Relaxed structures from a DFT study of a regular Si-O bond near the interface of SiO2 on Si0.5Ge0.5(001) strained to Si

They can include metastable forms and reference structures, such as a clean host or a free molecule. Learned potentials proposed many of the starting structures, and made any amorphous part.

A reaction's end (Ge44H9NO69Si89), relaxed in r2SCAN:
212
Lattice="10.8886 0 0 0 10.8886 0 0.5626 0.159 30.5215" pbc="T T T"
O 2.861 8.161 0.125
O 8.376 2.671 0.246
Si 4.407 4.146 0.634
Si 1.689 7.086 0.581
Si 3.932 9.322 0.62
Si 1.321 1.25 0.708
Si 9.139 9.108 0.74
Si 7.284 1.546 0.766
Si 9.445 3.788 0.831
Si 7.502 7.354 0.75
Si 2.801 5.396 1.859
Ge 5.621 8.233 1.933
Si 8.313 5.501 1.987
Ge 0.139 8.234 1.957
Si 2.812 10.88 1.998
Ge 5.725 2.801 2.054
Si 8.281 10.823 2.114
Ge 0.105 2.643 2.17
Ge 4.206 6.767 3.296
Ge 4.219 1.388 3.356
Si 1.536 4.087 3.39
Ge 9.713 6.795 3.422
Si 1.491 9.555 3.422
Si 7.026 4.167 3.468
Si 6.879 9.555 3.478
Ge 9.622 1.27 3.552
Si 2.877 8.177 4.734
Si 2.889 2.767 4.783
Si 8.324 2.77 4.848
Ge 0.173 5.4 4.845
Ge 5.558 5.438 4.822
Si 8.306 8.195 4.788
Ge 0.147 10.813 4.919
Ge 5.533 10.899 4.867
Ge 1.55 1.384 6.218
Ge 6.965 1.401 6.238
Si 4.199 4.086 6.226
Ge 1.571 6.82 6.207
Ge 6.973 6.827 6.216
Si 4.154 9.511 6.211
Si 9.666 4.07 6.251
Si 9.614 9.49 6.263
Si 2.876 5.424 7.63
Si 8.301 5.41 7.611
Ge 0.151 8.174 7.633
Ge 5.575 8.215 7.626
Si 2.839 10.854 7.62
Si 8.294 10.874 7.631
Ge 0.16 2.743 7.657
Ge 5.587 2.776 7.65
Ge 4.183 1.358 9.004
Si 1.553 4.082 9.037
Ge 9.648 6.772 9.02
Si 1.513 9.528 9.043
Si 6.951 9.559 9.033
Ge 9.637 1.35 9.062
Si 6.988 4.097 9.054
Ge 4.205 6.806 9.054
Si 2.887 2.744 10.432
Ge 11.041 5.387 10.429
Si 2.854 8.204 10.448
Si 8.3 8.187 10.375
Ge 5.554 10.89 10.433
Si 8.307 2.757 10.468
Ge 5.61 5.422 10.468
Ge 11.027 10.842 10.474
Ge 1.571 1.354 11.847
Ge 1.528 6.78 11.841
Si 9.593 9.482 11.814
Si 4.18 9.564 11.843
Ge 6.912 1.396 11.863
Si 4.217 4.073 11.851
Si 9.681 4.076 11.86
Ge 7.009 6.842 11.85
Ge 11.072 2.725 13.245
Si 2.906 5.414 13.242
Si 8.378 5.464 13.239
Ge 10.95 8.117 13.214
Ge 5.587 8.25 13.213
Si 8.22 10.808 13.172
Si 2.867 10.861 13.306
Ge 5.552 2.789 13.35
Ge 9.623 1.243 14.486
Si 1.599 4.066 14.637
Si 7.035 4.194 14.634
Ge 4.24 6.86 14.628
Si 1.445 9.445 14.556
Si 6.931 9.532 14.688
Ge 4.176 1.359 14.798
Ge 9.638 6.794 14.796
Si 8.382 2.744 15.851
Si 10.865 10.653 15.867
Ge 5.818 5.675 16.047
Si 2.759 8.152 15.997
Ge 11.156 5.382 16.094
Si 3.009 2.933 16.189
Si 8.232 8.222 16.151
Ge 5.64 10.892 16.182
O 1.014 0.813 16.609
Si 10.075 3.603 17.208
Si 7.371 1.268 17.308
Si 4.311 4.488 17.28
Si 3.949 9.622 17.33
Si 1.906 6.476 17.44
Si 9.44 9.666 17.491
O 8.627 0.282 17.623
Si 0.77 1.968 17.706
O 2.268 2.615 17.674
O 3.189 5.549 17.833
Ge 6.856 7.127 17.773
H 3.055 10.58 18.038
O 10.629 8.752 18.288
O 5.1 3.9 18.581
H 9.62 4.003 18.552
O 6.93 1.992 18.717
O 1.302 6.822 18.922
Si 5.213 8.503 18.881
O 11.229 1.225 19.087
N 8.508 9.532 19.307
H 7.517 9.767 19.28
Si 6.389 3.365 19.378
O 9.594 6.48 19.408
Si 10.832 7.558 19.365
O 7.589 4.464 19.481
Si 8.03 6.031 19.633
O 5.796 9.819 19.751
H 8.932 10.337 19.762
H 8.613 8.745 19.94
O 4.64 7.508 20.058
Si 10.959 1.225 20.667
O 5.879 3.045 20.866
O 11.032 8.167 20.86
O 9.353 1.099 21.002
O 7.787 6.383 21.227
O 0.666 2.583 21.262
Si 5.611 10.361 21.281
O 0.742 10.761 21.276
O 4.665 0.764 21.402
O 3.281 2.962 21.515
Si 4.528 7.628 21.671
Si 4.742 2.344 21.763
O 7.081 10.773 21.805
Si 10.99 9.405 21.894
O 1.587 4.933 21.967
Si 1.816 3.32 22.116
O 3.013 7.25 22.075
O 4.929 9.145 22.108
Si 8.612 0.209 22.161
O 9.417 9.693 22.222
O 5.523 6.615 22.431
Si 7.043 6.12 22.655
Si 2.327 6.035 22.889
O 7.055 4.558 23.116
O 5.243 2.575 23.289
O 0.866 9.075 23.264
O 8.704 0.982 23.555
O 1.614 2.772 23.62
O 3.498 5.216 23.643
O 7.69 6.991 23.861
O 1.341 6.625 24.019
Si 6.257 3.541 24.108
H 2.083 3.182 24.354
Si 0.677 8.024 24.478
O 10.013 7.757 24.727
Si 8.097 1.229 25.028
O 7.24 2.597 24.975
O 5.416 4.429 25.169
Si 3.964 5.124 25.178
Si 8.579 7.232 25.195
O 7.188 10.828 25.439
O 2.821 4.18 25.844
O 4.045 6.591 25.833
O 1.342 8.605 25.81
O 9.354 1.439 26.019
O 8.727 5.828 26.005
O 7.964 8.383 26.163
O 5.444 8.846 26.214
H 2.815 10.595 26.332
Si 6.889 9.567 26.429
O 0.792 2.688 26.665
Si 4.552 7.679 26.924
Si 2.143 9.442 26.94
Si 10.184 2.245 27.144
Si 2.07 3.559 27.134
O 9.381 3.623 27.466
Si 8.988 5.201 27.48
O 3.259 8.418 27.561
O 3.142 2.607 27.875
O 5.297 4.171 27.919
O 6.937 10.175 27.934
O 5.426 6.852 28.019
O 1.653 4.786 28.086
O 1.103 9.974 28.059
O 5.422 1.467 28.24
O 10.21 6.044 28.166
O 7.621 5.364 28.321
O 10.364 1.204 28.378
Si 4.602 2.829 28.53
Si 6.037 5.462 28.595
Si 6.178 0.241 29.001
Si 0.598 5.544 29.046
Si 11.029 10.78 29.081
O 9.917 9.76 29.683
O 1.411 6.738 29.771
H 7.765 7.283 29.84
O 5.1 10.228 29.809
O 7.26 0.921 29.978
O 4.469 3.124 30.116
O 10.911 4.478 30.102
H 2.455 2.308 30.231
O 5.771 5.392 30.199
O 0.961 0.344 30.39

A reaction's end (Ge44H9NO69Si89), relaxed in r2SCAN:
212
Lattice="10.8886 0 0 0 10.8886 0 0.5626 0.159 30.5215" pbc="T T T"
O 2.865 8.162 0.129
O 8.376 2.672 0.246
Si 4.411 4.144 0.633
Si 1.696 7.086 0.587
Si 3.935 9.323 0.623
Si 1.325 1.244 0.706
Si 7.504 7.356 0.749
Si 9.145 9.108 0.741
Si 7.285 1.545 0.765
Si 9.449 3.783 0.835
Si 2.804 5.394 1.862
Ge 5.622 8.232 1.936
Si 8.315 5.502 1.985
Ge 0.142 8.235 1.96
Si 2.814 10.881 2.002
Ge 5.726 2.8 2.055
Si 8.282 10.823 2.115
Ge 0.101 2.629 2.173
Ge 4.205 6.768 3.301
Ge 4.218 1.391 3.358
Si 1.533 4.084 3.387
Ge 9.712 6.796 3.422
Si 1.489 9.558 3.427
Si 7.025 4.17 3.467
Si 6.878 9.556 3.479
Ge 9.617 1.267 3.562
Si 2.874 8.18 4.737
Si 2.886 2.768 4.784
Ge 0.17 5.399 4.842
Ge 5.557 5.439 4.826
Si 8.305 8.195 4.788
Si 8.319 2.774 4.851
Ge 0.144 10.811 4.929
Ge 5.53 10.901 4.866
Ge 1.546 1.389 6.221
Ge 6.955 1.407 6.239
Si 4.194 4.088 6.229
Ge 1.564 6.822 6.207
Ge 6.972 6.831 6.218
Si 4.151 9.516 6.213
Si 9.661 4.075 6.252
Si 9.607 9.487 6.269
Si 2.868 5.427 7.628
Si 8.298 5.415 7.615
Ge 0.144 8.171 7.64
Ge 5.572 8.22 7.626
Si 2.835 10.859 7.624
Si 8.282 10.879 7.628
Ge 0.154 2.75 7.658
Ge 5.577 2.777 7.658
Ge 4.169 1.363 9.02
Si 1.546 4.089 9.039
Ge 4.197 6.814 9.048
Ge 9.642 6.77 9.034
Si 1.506 9.534 9.043
Si 6.938 9.571 9.035
Ge 9.627 1.353 9.053
Si 6.98 4.104 9.054
Si 2.866 2.752 10.444
Ge 11.043 5.386 10.446
Si 2.85 8.21 10.446
Si 8.292 8.204 10.371
Si 8.301 2.758 10.46
Ge 5.596 5.43 10.462
Ge 5.537 10.892 10.451
Ge 11.015 10.851 10.467
Si 4.2 4.09 11.85
Ge 1.532 6.794 11.849
Ge 6.987 6.868 11.831
Si 9.593 9.491 11.813
Ge 1.539 1.36 11.858
Ge 6.905 1.409 11.863
Si 9.678 4.057 11.864
Si 4.154 9.567 11.864
Si 8.373 5.483 13.179
Ge 10.956 8.135 13.216
Ge 5.565 8.251 13.229
Si 8.215 10.816 13.166
Ge 11.047 2.708 13.295
Ge 5.531 2.799 13.338
Si 2.905 5.432 13.258
Si 2.817 10.862 13.321
Ge 9.57 1.221 14.554
Si 1.593 4.082 14.647
Si 7.015 4.248 14.564
Si 1.405 9.455 14.62
Ge 9.629 6.788 14.744
Ge 4.23 6.873 14.673
Si 6.93 9.546 14.678
Ge 4.136 1.371 14.778
Si 8.325 2.818 15.805
Si 10.848 10.678 15.985
Ge 11.139 5.416 16.081
Ge 5.876 5.706 16.052
Si 2.747 8.176 16.053
Si 8.273 8.24 16.096
Ge 5.593 10.893 16.138
Si 3.018 2.957 16.195
O 1.028 0.868 16.614
Si 7.158 1.444 17.235
Si 10.033 3.64 17.17
Si 4.349 4.516 17.257
Si 3.99 9.612 17.382
Si 1.89 6.473 17.465
Si 9.637 9.396 17.581
O 8.491 0.553 17.683
Si 0.754 2.04 17.695
O 2.253 2.683 17.68
O 3.222 5.592 17.701
Ge 6.971 7.142 17.779
O 10.743 8.264 18.1
H 3.119 10.575 18.115
H 9.555 4.002 18.514
H 8.772 0.708 18.597
O 6.709 2.083 18.669
O 5.018 4.06 18.669
Si 5.345 8.513 18.89
O 1.395 6.572 19.035
O 11.155 1.295 19.053
N 8.878 9.578 19.145
H 7.931 9.913 19.23
Si 6.295 3.451 19.419
Si 10.907 7.315 19.406
O 7.558 4.464 19.505
O 9.669 6.268 19.545
Si 8.063 6.007 19.682
O 5.943 9.818 19.747
H 9.041 8.894 19.867
O 4.748 7.507 20.05
Si 10.931 1.241 20.644
O 11.073 8.146 20.788
O 5.837 3.1 20.909
O 9.338 1.165 21.017
O 0.672 2.585 21.239
O 0.728 10.762 21.196
O 4.684 0.768 21.332
O 7.772 6.382 21.254
Si 5.654 10.373 21.253
O 3.262 2.93 21.565
Si 4.567 7.64 21.658
Si 4.729 2.325 21.779
Si 10.984 9.398 21.807
O 7.08 10.822 21.848
O 1.595 4.94 21.959
O 3.046 7.239 22.026
Si 8.632 0.202 22.131
Si 1.792 3.323 22.125
O 4.936 9.17 22.072
O 9.412 9.669 22.133
O 5.536 6.651 22.482
Si 7.046 6.122 22.686
Si 2.354 6.042 22.865
O 7.035 4.555 23.129
O 0.852 9.079 23.187
O 5.249 2.522 23.302
O 8.776 0.905 23.567
O 1.541 2.802 23.63
O 3.512 5.213 23.633
O 7.726 6.979 23.881
O 1.375 6.659 23.988
Si 6.26 3.506 24.106
H 2.008 3.209 24.367
Si 0.701 8.06 24.431
O 10.048 7.776 24.742
O 7.277 2.569 24.938
Si 8.132 1.198 25.013
O 5.406 4.374 25.176
Si 3.971 5.106 25.169
Si 8.618 7.235 25.208
O 7.205 10.813 25.443
O 1.398 8.683 25.729
O 2.81 4.185 25.837
O 4.074 6.571 25.827
O 9.365 1.428 26.03
O 8.772 5.828 26.013
O 7.987 8.375 26.18
O 5.461 8.832 26.213
Si 6.904 9.557 26.433
H 2.862 10.634 26.387
O 0.798 2.687 26.668
Si 4.561 7.668 26.916
Si 2.165 9.46 26.921
Si 10.192 2.24 27.15
Si 2.074 3.56 27.134
O 9.39 3.618 27.479
Si 9.002 5.198 27.489
O 3.257 8.405 27.536
O 3.15 2.611 27.871
O 5.306 4.17 27.921
O 6.94 10.168 27.938
O 5.425 6.851 28.028
O 1.093 9.953 28.033
O 1.659 4.785 28.091
O 5.426 1.465 28.242
O 10.215 6.04 28.192
O 7.626 5.367 28.315
O 10.38 1.202 28.386
Si 4.608 2.829 28.529
Si 6.044 5.463 28.597
Si 6.181 0.238 29
Si 0.608 5.538 29.057
Si 11.044 10.769 29.07
O 9.928 9.76 29.686
O 1.42 6.734 29.78
H 7.764 7.288 29.84
O 5.102 10.23 29.813
O 7.263 0.918 29.981
O 4.472 3.124 30.116
O 10.931 4.469 30.117
H 2.456 2.321 30.244
O 5.781 5.389 30.202
O 0.999 0.324 30.37

A reaction's end (Ge44H9NO69Si89), relaxed in r2SCAN:
212
Lattice="10.8886 0 0 0 10.8886 0 0.5626 0.159 30.5215" pbc="T T T"
O 2.861 8.159 0.126
O 8.377 2.67 0.245
Si 4.407 4.145 0.635
Si 1.689 7.085 0.581
Si 3.932 9.321 0.621
Si 1.32 1.248 0.71
Si 7.501 7.353 0.75
Si 9.139 9.107 0.74
Si 7.283 1.545 0.765
Si 9.446 3.786 0.83
Si 2.8 5.395 1.86
Ge 5.62 8.231 1.933
Si 8.314 5.5 1.986
Ge 0.139 8.233 1.957
Si 2.812 10.879 1.998
Ge 5.725 2.8 2.054
Si 8.28 10.822 2.113
Ge 0.104 2.641 2.171
Ge 4.206 6.766 3.297
Ge 4.219 1.387 3.357
Si 1.535 4.086 3.39
Ge 9.713 6.793 3.422
Si 1.49 9.554 3.423
Si 7.027 4.166 3.467
Si 6.879 9.554 3.478
Ge 9.621 1.269 3.552
Si 2.877 8.176 4.734
Si 2.889 2.766 4.783
Si 8.324 2.769 4.848
Ge 0.173 5.399 4.845
Ge 5.559 5.437 4.822
Si 8.306 8.194 4.788
Ge 0.147 10.812 4.919
Ge 5.533 10.898 4.867
Ge 1.55 1.383 6.218
Ge 6.966 1.4 6.238
Si 4.199 4.085 6.226
Ge 1.571 6.819 6.207
Ge 6.974 6.826 6.216
Si 4.155 9.51 6.211
Si 9.666 4.069 6.252
Si 9.615 9.489 6.263
Si 2.876 5.423 7.63
Si 8.301 5.41 7.612
Ge 0.151 8.173 7.633
Ge 5.576 8.214 7.627
Si 2.839 10.853 7.62
Si 8.294 10.874 7.631
Ge 0.16 2.742 7.658
Ge 5.587 2.776 7.65
Ge 4.183 1.357 9.004
Si 1.554 4.081 9.037
Ge 9.649 6.771 9.02
Si 1.513 9.528 9.043
Si 6.951 9.558 9.033
Ge 9.638 1.349 9.062
Si 6.988 4.097 9.054
Ge 4.205 6.806 9.054
Si 2.888 2.744 10.432
Ge 11.042 5.386 10.429
Si 2.854 8.203 10.448
Si 8.301 8.186 10.375
Ge 5.554 10.89 10.433
Si 8.308 2.757 10.468
Ge 5.61 5.422 10.468
Ge 11.027 10.842 10.474
Ge 1.571 1.353 11.847
Ge 1.528 6.779 11.842
Si 9.594 9.481 11.814
Si 4.181 9.563 11.843
Ge 6.913 1.396 11.864
Si 4.217 4.073 11.852
Si 9.681 4.076 11.86
Ge 7.009 6.842 11.85
Ge 11.073 2.726 13.245
Si 2.907 5.413 13.242
Si 8.379 5.464 13.239
Ge 10.951 8.116 13.214
Ge 5.588 8.249 13.213
Si 8.221 10.808 13.171
Si 2.868 10.861 13.306
Ge 5.553 2.789 13.351
Ge 9.623 1.243 14.486
Si 1.599 4.066 14.638
Si 7.036 4.194 14.634
Ge 4.241 6.86 14.628
Si 1.446 9.444 14.557
Si 6.932 9.532 14.688
Ge 4.176 1.359 14.798
Ge 9.639 6.794 14.796
Si 8.382 2.744 15.851
Si 10.866 10.653 15.867
Ge 5.819 5.676 16.048
Si 2.76 8.152 15.997
Ge 11.157 5.383 16.094
Si 3.009 2.933 16.189
Si 8.233 8.222 16.151
Ge 5.64 10.892 16.181
O 1.014 0.814 16.608
Si 10.075 3.603 17.208
Si 7.371 1.269 17.307
Si 4.311 4.488 17.28
Si 3.949 9.622 17.331
Si 1.907 6.476 17.441
Si 9.441 9.667 17.491
O 8.627 0.283 17.622
Si 0.769 1.968 17.705
O 2.268 2.615 17.675
O 3.19 5.549 17.833
Ge 6.856 7.128 17.773
H 3.056 10.581 18.038
O 10.63 8.751 18.288
O 5.101 3.9 18.581
H 9.621 4.004 18.552
O 6.931 1.992 18.717
O 1.303 6.822 18.923
Si 5.213 8.504 18.882
O 11.227 1.224 19.086
N 8.509 9.534 19.306
H 7.518 9.768 19.279
Si 6.39 3.365 19.378
O 9.594 6.481 19.408
Si 10.832 7.559 19.365
O 7.59 4.464 19.481
Si 8.03 6.031 19.633
O 5.798 9.82 19.752
H 8.932 10.34 19.762
H 8.612 8.746 19.939
O 4.642 7.509 20.059
Si 10.959 1.227 20.666
O 5.881 3.045 20.867
O 11.032 8.169 20.86
O 9.353 1.102 21.003
O 7.787 6.383 21.228
O 0.668 2.586 21.256
Si 5.612 10.363 21.281
O 0.742 10.764 21.276
O 4.665 0.765 21.402
O 3.283 2.964 21.514
Si 4.529 7.629 21.673
Si 4.743 2.345 21.763
O 7.082 10.775 21.805
Si 10.99 9.408 21.893
O 1.588 4.936 21.965
Si 1.817 3.322 22.113
O 3.014 7.253 22.076
O 4.931 9.147 22.109
Si 8.612 0.212 22.162
O 9.417 9.695 22.222
O 5.524 6.616 22.433
Si 7.044 6.12 22.656
Si 2.326 6.036 22.888
O 7.056 4.559 23.117
O 5.242 2.577 23.288
O 0.866 9.077 23.263
O 8.704 0.984 23.556
O 1.612 2.774 23.616
O 3.497 5.218 23.644
O 7.692 6.991 23.861
O 1.339 6.627 24.017
Si 6.256 3.542 24.108
H 2.083 3.181 24.351
Si 0.678 8.027 24.477
O 10.013 7.763 24.73
Si 8.095 1.228 25.029
O 7.238 2.598 24.976
O 5.416 4.431 25.169
Si 3.962 5.123 25.179
Si 8.58 7.233 25.196
O 7.185 10.827 25.438
O 2.821 4.175 25.842
O 4.04 6.59 25.836
O 1.346 8.607 25.809
O 9.35 1.438 26.021
O 8.73 5.829 26.005
O 7.962 8.383 26.164
O 5.441 8.844 26.213
H 2.816 10.598 26.335
Si 6.886 9.567 26.428
O 0.79 2.687 26.663
Si 4.55 7.678 26.925
Si 2.143 9.444 26.941
Si 10.183 2.245 27.145
Si 2.067 3.558 27.133
O 9.382 3.624 27.466
Si 8.987 5.202 27.48
O 3.258 8.419 27.563
O 3.137 2.608 27.879
O 5.292 4.171 27.919
O 6.934 10.176 27.933
O 5.424 6.852 28.02
O 1.648 4.789 28.079
O 1.101 9.975 28.059
O 5.417 1.466 28.24
O 10.205 6.045 28.172
O 7.617 5.362 28.318
O 10.364 1.205 28.38
Si 4.598 2.829 28.531
Si 6.034 5.461 28.595
Si 6.175 0.242 29
Si 0.596 5.544 29.046
Si 11.028 10.78 29.081
O 9.916 9.76 29.683
O 1.412 6.736 29.772
H 7.764 7.281 29.84
O 5.099 10.227 29.81
O 7.258 0.922 29.977
O 4.468 3.123 30.118
O 10.914 4.474 30.102
H 2.455 2.307 30.233
O 5.77 5.391 30.199
O 0.961 0.343 30.39

A reaction's end (Ge44H9NO69Si89), relaxed in r2SCAN:
212
Lattice="10.8886 0 0 0 10.8886 0 0.5626 0.159 30.5215" pbc="T T T"
O 2.86 8.163 0.13
O 8.371 2.673 0.247
Si 4.407 4.141 0.637
Si 1.691 7.087 0.589
Si 3.931 9.324 0.623
Si 1.321 1.243 0.708
Si 7.497 7.356 0.749
Si 9.14 9.108 0.741
Si 7.281 1.546 0.768
Si 9.444 3.784 0.834
Si 2.799 5.393 1.862
Ge 5.616 8.231 1.936
Si 8.308 5.501 1.983
Ge 0.135 8.234 1.961
Si 2.81 10.882 2.002
Ge 5.721 2.798 2.058
Si 8.277 10.822 2.116
Ge 0.095 2.629 2.173
Ge 4.198 6.768 3.301
Ge 4.209 1.392 3.358
Si 1.524 4.084 3.386
Ge 9.702 6.796 3.42
Si 1.482 9.56 3.425
Si 7.018 4.171 3.467
Si 6.869 9.557 3.478
Ge 9.61 1.268 3.562
Si 2.864 8.18 4.736
Si 2.876 2.769 4.783
Ge 0.159 5.398 4.841
Ge 5.549 5.439 4.826
Si 8.295 8.195 4.787
Si 8.309 2.773 4.851
Ge 0.136 10.811 4.928
Ge 5.518 10.901 4.864
Ge 1.536 1.39 6.221
Ge 6.941 1.407 6.234
Si 4.184 4.088 6.227
Ge 1.551 6.822 6.203
Ge 6.962 6.833 6.219
Si 4.139 9.517 6.213
Si 9.651 4.075 6.252
Si 9.597 9.487 6.267
Si 2.855 5.427 7.623
Si 8.287 5.416 7.616
Ge 5.559 8.221 7.625
Ge 11.021 8.17 7.638
Si 2.823 10.86 7.625
Si 8.263 10.876 7.62
Ge 0.142 2.749 7.658
Ge 5.566 2.779 7.657
Ge 4.16 1.364 9.018
Ge 9.6 1.354 9.04
Si 1.535 4.09 9.036
Ge 4.181 6.815 9.042
Ge 9.631 6.771 9.036
Si 1.49 9.535 9.041
Si 6.927 9.568 9.037
Si 6.966 4.107 9.054
Si 2.855 2.752 10.439
Ge 11.034 5.387 10.446
Si 2.837 8.212 10.441
Si 8.276 8.196 10.377
Si 8.286 2.76 10.458
Ge 5.578 5.435 10.458
Ge 10.976 10.845 10.45
Ge 5.53 10.894 10.45
Ge 1.498 1.359 11.82
Si 4.188 4.094 11.847
Ge 1.521 6.799 11.848
Ge 6.968 6.861 11.84
Si 9.57 9.488 11.821
Ge 6.894 1.412 11.867
Si 9.665 4.058 11.86
Si 4.148 9.563 11.858
Si 8.351 5.467 13.186
Ge 10.932 8.123 13.22
Ge 5.564 8.26 13.242
Si 8.194 10.815 13.179
Ge 11.039 2.711 13.283
Ge 5.516 2.803 13.337
Si 2.898 5.44 13.257
Si 2.766 10.855 13.266
Ge 9.57 1.224 14.546
Si 1.571 4.097 14.637
Si 7.018 4.222 14.591
Si 1.403 9.441 14.605
Ge 4.035 1.389 14.698
Ge 9.6 6.78 14.75
Ge 4.233 6.871 14.677
Si 6.899 9.575 14.71
Si 8.331 2.779 15.838
Si 10.881 10.705 15.957
Ge 11.11 5.401 16.084
Ge 5.894 5.716 16.062
Si 2.734 8.16 16.052
Si 8.292 8.27 16.11
Ge 5.442 10.936 16.069
Si 3.007 2.979 16.166
O 1.057 0.886 16.602
Si 7.021 1.434 17.175
Si 10.029 3.619 17.199
Si 4.357 4.516 17.249
Si 3.955 9.607 17.389
O 8.089 0.231 17.51
Si 1.875 6.451 17.456
Si 9.751 9.383 17.546
Si 0.778 2.042 17.702
O 2.267 2.707 17.664
O 3.222 5.588 17.669
Ge 6.99 7.164 17.789
O 10.75 8.153 18.05
H 3.063 10.528 18.151
H 7.763 10.529 18.219
H 9.567 3.989 18.546
O 6.694 2.091 18.636
O 5.003 4.063 18.673
Si 5.358 8.534 18.885
O 1.41 6.522 19.04
O 11.223 1.29 19.069
N 9.075 9.708 19.122
Si 6.292 3.451 19.404
Si 10.929 7.276 19.408
O 7.55 4.472 19.487
H 8.993 10.643 19.487
O 9.677 6.254 19.576
Si 8.067 6.006 19.689
O 5.956 9.84 19.729
H 9.186 9.053 19.876
O 4.758 7.524 20.044
Si 10.974 1.241 20.656
O 11.12 8.145 20.766
O 5.856 3.099 20.901
O 9.378 1.143 21.027
Si 5.686 10.379 21.241
O 0.766 10.759 21.212
O 4.71 0.768 21.331
O 0.686 2.591 21.261
O 7.779 6.374 21.261
O 3.279 2.929 21.558
Si 4.585 7.649 21.653
Si 4.748 2.325 21.773
Si 11.02 9.386 21.8
O 7.11 10.826 21.848
O 1.621 4.945 21.962
O 3.065 7.249 22.032
Si 8.661 0.188 22.147
Si 1.818 3.329 22.133
O 4.973 9.174 22.066
O 9.439 9.652 22.1
O 5.543 6.65 22.477
Si 7.05 6.121 22.691
Si 2.38 6.047 22.87
O 7.043 4.557 23.137
O 0.864 9.063 23.19
O 5.261 2.523 23.298
O 8.814 0.872 23.588
O 1.576 2.808 23.639
O 3.536 5.214 23.637
O 7.726 6.983 23.887
O 1.399 6.653 23.998
Si 6.272 3.501 24.108
H 2.04 3.22 24.376
Si 0.71 8.047 24.437
O 10.057 7.756 24.74
O 7.297 2.559 24.924
Si 8.146 1.187 25.021
O 5.418 4.359 25.186
Si 3.987 5.1 25.176
Si 8.622 7.23 25.212
O 7.21 10.81 25.448
O 1.395 8.679 25.738
O 2.817 4.187 25.84
O 4.092 6.564 25.833
O 9.371 1.421 26.045
O 8.766 5.823 26.017
O 8.001 8.376 26.184
O 5.471 8.827 26.218
Si 6.913 9.553 26.439
H 2.865 10.629 26.388
O 0.801 2.69 26.67
Si 4.57 7.665 26.922
Si 2.168 9.457 26.926
Si 2.078 3.561 27.135
Si 10.199 2.24 27.159
O 9.392 3.615 27.485
Si 9.002 5.195 27.493
O 3.263 8.401 27.536
O 3.152 2.609 27.872
O 5.308 4.17 27.927
O 6.944 10.166 27.943
O 5.431 6.851 28.039
O 1.099 9.95 28.04
O 1.662 4.784 28.095
O 5.428 1.464 28.242
O 10.217 6.039 28.189
O 7.629 5.363 28.324
O 10.392 1.205 28.396
Si 4.61 2.827 28.532
Si 6.047 5.46 28.605
Si 6.181 0.236 29.002
Si 0.608 5.537 29.058
Si 11.047 10.765 29.076
O 9.926 9.758 29.686
O 1.417 6.735 29.781
H 7.757 7.291 29.839
O 5.099 10.228 29.812
O 7.26 0.916 29.985
O 4.469 3.121 30.119
O 10.926 4.469 30.116
H 2.446 2.318 30.239
O 5.782 5.385 30.209
O 0.999 0.314 30.38
